1. CoPtNi2Al2 (P4mm): DFT (PBEsol) lattice constant a 2.829 Å, lattice constant c 8.991 Å, density 9.817 g/cm³, mean distance to the nearest neighbour 2.458 Å, shortest distance between two atoms 2.402 Å
2. monoclinic BaSe4SrTi (P21/m), Al replacing Ti (Al_Ti), 1 in 4: r2SCAN meta-GGA lattice constant a 7.200 Å, lattice constant b 6.813 Å, lattice constant c 9.042 Å, mean distance from the doped site to its 4 nearest neighbours 2.377 Å, change in volume per atom -1.804 %